Calculated properties

We ran HSE06 on the (001) surface of orthorhombic Ni₄Nb (Imma, orthorhombic) (18.3 Å film) and found that its theoretical E_gap is 0.00 eV.

We ran r²SCAN on monoclinic AlAgLiSrSe₄ (C2, monoclinic) and found that its theoretical E_gap is 0.00 eV.